Calculated properties

1. amorphous In-Ga-Zn-O (In:Ga:Zn = 3:2:1), O atom (bonded to 2 Ga and 1 Zn; 3.22 Å from the defect) at interstitial H (charge -1; as a hydroxyl; nearest metals In at 2.6 Å, Ga at 2.6 Å, In at 2.6 Å, In at 2.6 Å and Ga at 2.9 Å): LAK on r²SCAN geometries (remark: such values missed their lab check; a learned potential made the glass; it may ionize in a larger cell; metals trap two of the electrons, and in HSE06 such forms are almost never as stable as charge +1) ¹⁷O quadrupole coupling constant (C_Q) 5.36 MHz
2. rutile TiO₂ (P4₂/mnm), palladium substituting for titanium (PdTi), net magnetization 1 μB (q = +1), 0 μB (q = 0): HSE06 + one-dimensional multiphonon theory (remark: the same atoms are lower as another defect; depends on the cell's size; the host also self-traps holes; from an extrapolated curve; such values missed their lab check badly, and real capture can be far faster) hole capture cross section by direct multiphonon emission at room temperature for the defect in charge state 0 1.4e-15 cm², hole capture cross section by direct multiphonon emission at 150 K for the defect in charge state 0 3.7e-16 cm², hole capture cross section by direct multiphonon emission at 450 K for the defect in charge state 0 2.5e-15 cm², direct multiphonon hole capture coefficient at room temperature for the defect in charge state 0 9.8e-09 cm³/s, local Arrhenius activation energy of the cross-section for capturing a hole at charge 0, near 300 K 0.05 eV
3. amorphous gallium zinc oxide with an atomic Ga:Zn ratio of 1:2, Ga atom (bonded to 5 O at 1.85 to 2.06 Å), defect-free quenched configuration #5: HSE06 on r²SCAN geometries (remark: such values missed their lab check; a learned potential made the glass) ⁷¹Ga C_Q 13.0 MHz
4. amorphous In-Ga oxide (In:Ga = 1:5), O atom (bonded to 1 In and 2 Ga; 2.97 Å from the defect) at an O vacancy (charge 0; the missing O was bonded to 1 In and 2 Ga; nearest metals Ga at 1.5 Å, Ga at 1.7 Å, In at 2.2 Å, Ga at 3.5 Å and Ga at 3.6 Å): r2SCAN (remark: not checked against measurements; a learned potential made the glass; with the core hole its sign may differ) ΔEB(O 1s, initial state) with respect to the pristine-film O average 0.20 eV, initial-state chemical shift of the O 1s XPS binding energy from the same atom's defect-free value 0.10 eV
5. the reaction NiCl2* + H* → NiCl* + HCl* on Ni/Si-terminated NiSi(010) (axes b < a < c): RPBE//rev-vdW-DF2 (remark: this method puts whole depositions too far uphill) energy of reaction with all species adsorbed separately 0.93 eV
6. a free-standing (001) film of 6 cation layers cut from polar orthorhombic (Pca21) ZrO2, polar axis c, 1×2 cell, with 2 × (OH⁻ added on the positive face and H⁺ added on the negative face), doped with 2 In for Zr and 1 O vacancy per 53 Å² cell, dopants in the middle layers: LDA on r²SCAN+rVV10 geometries (remark: not checked against measurements; includes a rearrangement of a face; sensitive to the arrangement of H; its sign can depend on which middle layer the dopants took) change in the vacuum level difference across the slab relative to the undoped slab (positively polarised face minus negatively polarised face) -1.29 eV
7. GaAs, germanium interstitial defect (Geᵢ), lowest-energy structure on the migration pathway: HSE06 (remark: the same calculation in r2SCAN missed its lab check) lowest eigenvalue of the elastic dipole tensor in charge state 0 (positive for lattice expansion) 7.5 eV, intermediate eigenvalue of the elastic dipole tensor in charge state 0 (positive for lattice expansion) 10.3 eV, largest eigenvalue of the defect force-dipole tensor at charge 0 (positive when the defect expands the lattice) 21.2 eV
8. IrSi (Pnma), Ru migration by the vacancy mechanism, on Ir's site, paired with a vacancy of Ir, axes b < a < c: optB86b-vdW on r²SCAN geometries (remark: the same calculation in r2SCAN missed its lab check; an upper bound) Ea for diffusion at constant cv 2.55 eV
9. monoclinic HfO₂, tungsten substituting for hafnium next to calcium substituting for hafnium (WHf–CaHf), charge -1, spin 1/2, about C1 symmetry, nucleus: O with 1 W at 1.91 Å, 1 Hf at 2.03 Å and 1 Ca at 2.22 Å, 1.91 Å from the atom with the most spin: r²SCAN on HSE06 geometries (remark: the sign means little, as η is near 1) ¹⁷O quadrupole coupling constant 3.03 MHz
10. 4H-SiC, magnesium substituting for silicon next to chlorine substituting for carbon (MgSi–ClC), 4H polytype, charge 0, spin 1/2, on the hexagonal site of C and the quasi-cubic site of Si, about C1 symmetry, nucleus: Cl with 3 Si at 2.21 to 2.47 Å and 1 Mg at 2.32 Å, part of the defect, 2.47 Å from the atom with the most spin: HSE06 ∫(ρ↑ − ρ↓) dV over the atom's Voronoi cell 0.020 electrons, spin-up minus spin-down s occupation in the atom's PAW sphere 0.005 electrons, p-orbital spin population in the atom's PAW sphere 0.005 electrons, atomic d spin population ρd (PAW sphere) 0.003 electrons
11. amorphous In-Ga-Zn-O (In:Ga:Zn = 5:1:6), Zn atom (neighbours O at 1.97, 2.00 and 2.15 Å; H at 1.60 Å; nearest metal Zn at 2.77 Å; 1.6 Å from the defect) at interstitial H (charge -1; as H on metal; nearest metals Zn at 1.6 Å, Zn at 1.7 Å, In at 3.1 Å, In at 3.4 Å and Zn at 3.4 Å): r2SCAN (remark: such values missed their lab check; a learned potential made the glass; usually not the lowest form at this charge; includes a lasting rearrangement of the glass; the sign means little, as η is near 1) ⁶⁷Zn NMR quadrupolar coupling parameter C_Q 25.9 MHz, quadrupole asymmetry parameter η 0.97
12. InGaZnO₄, O PKA, layered Ga/Zn-ordered phase, b < a < c, coordinated to 1 Ga + 3 In, 182 atoms, T = 0 K, direction [-1 0.49 -0.37] at 60° to the closest bond, passing 0.8 Å from the Zn atom 3.7 Å along the path, one run at 20.6 eV recoil: r²SCAN molecular dynamics (remark: may be off, as a trajectory didn't conserve energy well) distance of the primary knock-on atom (PKA) from its initial position at 314.73 fs 3.13 Å, distance of the primary knock-on atom (PKA) from its initial position at 468.48 fs 3.43 Å, distance of the primary knock-on atom (PKA) from its initial position at 700.97 fs 3.43 Å